Calculated properties

According to HSE06 on r2SCAN geometries, an O atom (bonded to 1 In, 1 Ga and 1 Zn; 2.77 Å from the defect) at an O vacancy holding one H (charge +1; as H on metal; the missing O was bonded to 2 In, 1 Ga and 1 Zn; nearest metals Zn at 1.9 Å, In at 2.2 Å, Ga at 2.4 Å, In at 2.6 Å and Zn at 3.1 Å) in a-InGaZnO (In:Ga:Zn = 2:1:2) (remark: such values missed their lab check; a learned potential made the glass) has a C_Q(¹⁷O) of 5.27 MHz.